DFT results

WC (space group P-6m2), Ar trapped at a vacancy of W, Ar next to 6 C and 7 W | r²SCAN | net Bader charge of argon -0.06 e | Ar Bader volume 13.0 Å^3
Al (space group Fm-3m), interstitial Ar, most stable site, Ar takes a site of Al and pushes that atom out, Ar next to 15 Al, host Al displaced off the lattice sites | r²SCAN | net Bader charge of argon -0.27 e | Ar Bader volume 17.7 Å^3
non-crystalline Na2Si2O5, one Ar atom, at one cell's bottleneck, in a ring of 2 Na, 4 Si and 6 O atoms, centred 2.13 Å from the nearest atom of the undisturbed glass, closest contact Ar to Na 2.53 Å, at the transition state | r2SCAN+rVV10 (remark: a learned potential made the glass; bonds of the glass change) | argon partial charge from Bader analysis -0.03 e | max. atomic displ. (host atoms) 0.60 angstrom | glass-network distortion energy ΔE_dist 0.75 eV